According to GGA-PBEsol, the band of the rock of CH3 bonded to Si (the 2nd highest in wavenumber of 3 such; one mode per cell) at the reacting site after the step O-H* + SiMe3(OEt) → O-SiMe2(OEt)* + CH4 on hydroxylated α-cristobalite SiO2(101) (single silanols, 4.9 OH/nm²) (lateral cell size 1.6 nm²) (remark: not checked against measurements; the product may have lower forms) has an IIR per cell (E ⊥ surface) of 0.0 km/mol.

According to DD-RSH-CAM, the point defect Ru_{i} in C-type dysprosium(III) oxide (remark: a lower state may be missing; the carriers may be the host's own; a charge may not be stable; a further charge may be stable; this method missed its lab check) has a maximum stable charge state of 6 e.

At the r2SCAN + harmonic transition-state theory level, S interstitial migration in AlSc (Pm-3m) (H2S and H2 partial pressures of 1 bar each, dilute-solution approximation, compound formation neglected) (remark: not checked against measurements; the whole cell distorts at a saddle, so it may depend much on the cell's size; beyond the dilute limit, so only a formal value) shows a log10 P (permeability in atoms/m/s, T = 100 °C) of 8.5, a log10 P (permeability in atoms/m/s, T = 400 °C) of 13.7 and a log10 P (permeability in atoms/m/s, T = 800 °C) of 16.2.

At the HSE06 on r2SCAN geometries level, an O atom (bonded to 3 In; 3.53 Å from the defect) at interstitial H (charge +1; as a hydroxyl; nearest metals Zn at 2.6 Å, In at 2.6 Å, Ga at 2.6 Å, In at 2.7 Å and Zn at 2.8 Å) in am-InGaZnO4 (remark: such values missed their lab check; a learned potential made the glass; includes a lasting rearrangement of the glass) shows a ¹⁷O quadrupolar coupling constant C_Q of 2.99 MHz.

At the ωB97M-V/SMD//B3LYP-D4 level, the transition state in the aqueous cleavage of the Si-O bond of Si(C(CH3)3)(CH3)2-OSiH3 (a cluster model of a silylated oxide or low-k film) by acid hydrolysis with H3O⁺ (3 further explicit waters, etchant at 1 mol/L, direct path with no adduct; at this point: Si-O forms, Si-O breaks and H transfer) shows a bond order (Wiberg) of the Si–O linkage to the departing fragment of 0.43, a q_IAO(central Si) of 1.46 e, an IAO-derived partial atomic charge on the O being displaced of -0.84 e and a Wiberg bond index of the forming Si–O bond of 0.21.

According to B3LYP-D4/C-PCM with 12 explicit outer waters, aqueous-phase [CeF2(OH)(H2O)4]+ (capped-trigonal-prismatic geometry, singlet state) has an average cerium–fluorine bond length of 2.125 angstrom, an average Ce–OH bond length of 2.158 angstrom, a mean cerium–oxygen distance for inner-sphere water ligands of 2.502 angstrom, a no. of H-bonds donated to outer H₂O of 9 and a number of hydrogen bonds accepted from outer-sphere water molecules of 3.

At the r²SCAN level, Cl trapped at a vacancy of Ti in Ti2AlC (P63/mmc) (Cl next to 3 Ti, one Al atom moved from its own site to a site of Ti) (remark: not checked against measurements; the lone vacancy reconstructs, with one Al atom moved from its own site to a site of Ti) shows an interstitial Cl–vacancy binding energy without zero-point correction (positive = attractive) of 3.65 eV and an E_bind(Cl_i–vacancy) incl. ZPE (attraction positive) of 3.67 eV.

According to ωB97X-D3(BJ), the reactant complex of the gas-phase ligand exchange NbH2Cl3 + SiH4 → NbH3Cl2 + SiH3Cl (singlet) has a Si-Cl bond distance (bond that forms during the reaction) of 3.21 angstrom and a Mayer bond index of the Si-Cl bond that the reaction creates of 0.05.

According to HSE06-D3(BJ)//r2SCAN+rVV10 with a ωB97M-V cluster correction, the reaction N-H* + SnMe(NMe2)3 → N-SnMe(NMe2)2* + HNMe2 (first ligand exchange) on β-phase Si3N4(0001) at coverages of 6.0 NH2 nm⁻² and 6.0 NH nm⁻² (periodic cell with a 1.50 nm² cross section) (remark: r2SCAN+rVV10 missed its lab check on barriers) has an E(TS) − E(adsorbed reactants) of 0.92 eV, an E(TS) − E(separated reactants) of 0.14 eV, a reverse barrier from the adsorbed products of 1.33 eV and a maximum rise in energy from any state to a later one on the full reaction and desorption profile of 0.92 eV.

According to PBEsol on HSE06 geometries, an O vacancy (charge +1; spin moment 1 μB; 4.8 Å into the amorphous HfO2 from the SiO2/HfO2 interface nearest the channel's upper face; nearest its centre are Hf at 2.0 Å, Hf at 2.2 Å and O at 2.3 Å) in a stack of HfO2/SiO2 on Si(110) (remark: atoms' shifts narrowly missed their lab check; one small model of the interface) has a defect-induced O 1s core-level binding energy shift (initial-state approximation, single atom at 2.8 Å from the defect centre, 2nd highest in value of 3 groups there) of 0.20 eV, an initial-state ΔBE(O 1s) due to the defect (single atom, highest ΔBE of 3 site types 2.8 Å from defect center) of 0.34 eV, an average initial-state O 1s BE shift due to the defect for 2 atoms 3.0 Å from its center of 0.13 eV, an initial-state shift in the 1s binding energy of one oxygen atom caused by the defect centered 3.1 Å away of 0.00 eV, an initial-state shift in the 1s binding energy of one oxygen atom caused by the defect centered 3.2 Å away of 0.33 eV and an initial-state shift in the 4f binding energy of one hafnium atom caused by the defect centered 3.2 Å away of 0.07 eV.

According to r2SCAN+rVV10, isolated Nb atom on substrate-free single-layer h-BN with a 21.8° misorientation tilt boundary of pentagons and heptagons having homonuclear N-N bonds (remark: not checked against measurements; the highest hop lies on one face, not in the crossing) has an Eb for penetration through the sheet, from the most stable site of 3.34 eV.

At the optB88-vdW//rev-vdW-DF2 level, Ni(CH3CH(CH2)CH3)(tmeda)Cl adsorbed on Al-terminated Ni2Al3(10-11) (tmeda: tetramethylethylenediamine) (remark: the same calculation in rev-vdW-DF2 missed its lab check; some starts fell apart, so it may be short-lived) shows a ΔE_form, energy zero set by solid Ni and CH4, NH3, HCl and H2 gases of 6.42 eV.

According to TASK, vacant Ga site near the interface of pseudomorphic Al0.5Ga0.5N on GaN(0001) (3.6 Å inside GaN from its Ga-polar (0001) interface with Al0.5Ga0.5N (interface 1), bonded to 4 N) (remark: one site in one model; a broken-symmetry spin state; the same calculation in HSE06 missed its lab check) has an effective correlation energy U_eff at charge state 0 of 0.81 eV.

At the ωB97M-V/SMD//B3LYP-D4 level, the third transition state in the aqueous cleavage of the Si-Si bond of SiH(OH)-SiH2 in the ring SiH(OH)(SiH2)5 (a cluster model of amorphous silicon) by F⁻ (3 further explicit waters, etchant at 1 mol/L, associative path; at this point: H transfer) shows a q_IAO(central Si) of 1.28 e and an IAO-derived partial atomic charge on the Si being displaced of -0.15 e.

At the r²SCAN level, a Ga atom (bonded to 4 O; 3.62 Å from the defect) at an O vacancy (charge 0; the missing O was bonded to 2 Ga and 1 Zn; nearest metals Ga at 1.2 Å, Ga at 1.5 Å, Zn at 2.7 Å, Ga at 3.5 Å and Zn at 3.6 Å) in amorphous Ga-Zn-O with Ga:Zn = 2:1 (remark: such values missed their lab check; a learned potential made the glass; includes a lasting rearrangement of the glass) shows a NQCC C_Q for Ga-71 of -29.0 MHz and a η (EFG) of 0.75.

At the r²SCAN level, a suspended (11-20)-oriented film, 1.13 nm in thickness, of MoP (molybdenum phosphide) (P-6m2) (slab of 7 atomic layers, ordered F adlayer (5.6 atoms/nm²) on the top surface) (remark: this method missed its lab check on elements' work functions; magnetic here, unlike the bulk, perhaps spuriously) shows a (Φ_top + Φ_bottom)/2 of 5.33 eV.

According to optB88-vdW//rev-vdW-DF2, an adlayer of Cp on Al-terminated D023-ZrAl3(110) (2.45 nm² cell) (remark: not checked against measurements) has a mean reaction energy per adsorbate for forming the adlayer from CH4(g) and H2(g), at 0.4 nm⁻² of 4.83 eV, a mean reaction energy per adsorbate for forming the adlayer from CH4(g) and H2(g), at 0.8 nm⁻² of 4.83 eV, a mean reaction energy per adsorbate for forming the adlayer from CH4(g) and H2(g), at 2.0 nm⁻² of 4.85 eV, a mean reaction energy per adsorbate for forming the adlayer from CH4(g) and H2(g), at 2.4 nm⁻² of 4.89 eV, a mean reaction energy per adsorbate for forming the adlayer from CH4(g) and H2(g), at 2.9 nm⁻² of 4.94 eV and a mean reaction energy per adsorbate for forming the adlayer from CH4(g) and H2(g), at 3.3 nm⁻² of 5.06 eV.

According to r²SCAN, an O atom (bonded to 4 Zn; 3.81 Å from the defect) at interstitial H (charge +1; as a hydroxyl; nearest metals Zn at 2.3 Å, Zn at 2.5 Å, Ga at 2.6 Å, Zn at 2.8 Å and Zn at 2.9 Å) in amorphous Ga-Zn-O with Ga:Zn = 1:2 (remark: such values missed their lab check; a learned potential made the glass) has a ¹⁷O quadrupolar coupling constant C_Q of 3.81 MHz and a η (EFG) of 0.27.

According to r2SCAN+rVV10, a loss peak (mostly the O-H stretch of OH bonded to Al; the higher in wavenumber of 2 such) in the infrared difference spectrum (after less before, reacting groups only, field normal to the surface, 20 cm-1 line width) of the step O-H* + HfCl4 → O-HfCl3* + HCl on amorphous Al2O3 surface with 7.2 OH groups per nm² (lateral cell size 1.1 nm²) (remark: such values missed their lab check in r2SCAN+rVV10; one small patch, and a learned potential made the glass; other bonds also changed, which the equation doesn't show; the product may have lower forms) has a wave number (harmonic) of 3892 cm⁻¹.

According to HSE06 ΔSCF, an O atom (bonded to 3 Hf at 2.00 to 2.17 Å; 3.5 Å from the defect's centre; 2.9 Å into the amorphous HfO2 from the interface) at an O vacancy with added H (charge +3; 0.5 Å into the amorphous HfO2 from the interface) in a stack of HfO2 on (001)-oriented Si (remark: atoms' shifts narrowly missed their lab check; one small model of the interface; includes a wider rearrangement of the stack; atoms move off their sites; the passivant doesn't stay bonded at the defect) has an O 1s XPS peak shift toward higher binding energy from the average position inside the amorphous HfO2 before the defect is introduced of 0.42 eV.

According to r²SCAN, the point defect Cu_{Y} in cubic yttrium(III) oxide (Ia-3) (Y site with 6 O ligands, mean bond length 2.28 Å, net spin moment 1 μB when the charge is +1 and 2 μB when it is 0, metastable geometry at charge 0) (remark: a lower electronic state was found; one vibration describes it poorly; from an extrapolated curve; such barriers missed their lab check, and real ones can be far lower) has a Marcus barrier for conduction-band electron capture by the +1 charge state of 2.16 eV.

At the r2SCAN+rVV10 level, the band of the symmetric N-H stretch of NH2 bonded to Hf (2 modes per cell) at the reacting site before the step N-H* + N-Hf(NH2)3* → (N)2Hf(NH2)2* + NH3 (earlier: HfCl4 binds at N-H and loses Cl as HCl, then NH3 replaces the grafted group's Cl with NH2, releasing HCl (three times)) on AlN(10-10) with 1 ML NH2 atop surface Al and 1 ML H atop surface N (one per site) (lateral cell size 0.9 nm²) shows a minimum harmonic wavenumber among the band's modes of 3483 cm⁻¹ and a max. harmonic freq. in the band of 3493 cm⁻¹.

According to transition-state theory on rev-vdW-DF2//r2SCAN+rVV10, the reaction MoO2Cl2 → MoO2Cl* + Cl* (dissociative adsorption) on anatase-TiO2 (101) surface without adsorbates (1.16 nm² slab cell) (remark: r2SCAN+rVV10 missed its lab check on barriers; a lower path may exist) has a log10 of the rate coefficient in s⁻¹ for crossing the barrier out of the adsorbed state at 100 °C of 10.1.

At the r2SCAN with a full core hole level, an O atom (neighbours Ga at 1.94 Å (which has 5 O), Ga at 2.09 Å (5 O), In at 2.17 Å (6 O), In at 2.22 Å (5 O)) in amorphous In-Ga-O with In:Ga = 2:1 (pristine, quenched model 1, 1 eV broadening, energies calibrated against the measured ZnO peak) (remark: such values missed their lab check; a learned potential made the glass) shows a rising-edge energy at 0.25 Mb in the O K-edge absorption spectrum of 532.46 eV, a centroid energy of the O K-edge absorption spectrum between 528 and 548 eV of 538.70 eV, an energy of the 1st of 3 peaks in the oxygen K-edge X-ray absorption spectrum of 534.4 eV, an energy position of oxygen K-edge XANES peak 2 of 3 of 538.4 eV and a hν at O K-edge XAS peak 3 of 3 of 541.1 eV.